{"formula": "subsurface F interstitial in CoSi2(110) (Co/Si termination)", "case": "most favorable subsurface site in the top 2.15 Å for the most weakly adsorbed atom at a coverage of 9.9 F atoms per nm² (8 per supercell), the rest left on the surface", "xc": "RPBE on rescaled rev-vdW-DF2 geometries", "remark": "the same calculation in rev-vdW-DF2 missed its lab check on pure metals; the layer reconstructs the surface, and other reconstructions may be lower; reference state: metastable, as a structure with a displaced host atom lies lower", "energy relative to the F adatom [eV]": 3.24}
{"formula": "subsurface interstitial F under the Si-terminated NiSi2(111) surface", "case": "the most weakly bound atom of an adsorbed layer of 9.8 F atoms/nm² (5 per cell), with the others left on the surface, most stable site 2.58 to 5.16 Å deep", "xc": "r²SCAN+rVV10 on rescaled rev-vdW-DF2 geometries", "remark": "the same calculation in rev-vdW-DF2 missed its lab check on pure metals; reference state: metastable, as a structure with another adatom moved lies lower", "energy relative to the F adatom [eV]": 3.94}
{"formula": "F occupying an interstitial site under the Ni-terminated (100) surface of delta-Ni2Si", "case": "axis convention b < a < c, 9.6 F atoms per nm² (5 per cell), most weakly bound atom in the most stable site within the top 2.15 Å below the surface, other atoms of the layer left on the surface", "xc": "r²SCAN+rVV10 on rescaled rev-vdW-DF2 geometries", "remark": "the same calculation in rev-vdW-DF2 missed its lab check on pure metals; the layer reconstructs the surface, and other reconstructions may be lower; a whole plane shifted sideways, so it may depend on the slab's size; reference state: metastable, as a structure with another adatom moved lies lower", "energy relative to the F adatom [eV]": 2.67}
{"formula": "Si-terminated Mo3Si(110) with subsurface interstitial F", "case": "F coverage 10.3 atoms/nm² (7 per cell), most weakly bound atom at its most stable site 2.15–4.3 Å below the surface, the rest staying adsorbed", "xc": "RPBE on rescaled rev-vdW-DF2 geometries", "remark": "the same calculation in rev-vdW-DF2 missed its lab check on pure metals; reference state: metastable, as a structure with another adatom moved lies lower", "energy relative to the F adatom [eV]": 4.74}
{"formula": "F in a subsurface interstitial site of stepped Ir(211)", "case": "F coverage 9.6 atoms/nm² (7 per cell), most weakly bound atom at its most stable site 2.15–4.3 Å below the surface, the rest staying adsorbed", "xc": "RPBE on rescaled rev-vdW-DF2 geometries", "remark": "the same calculation in rev-vdW-DF2 missed its lab check on pure metals", "energy relative to the F adatom [eV]": 5.95}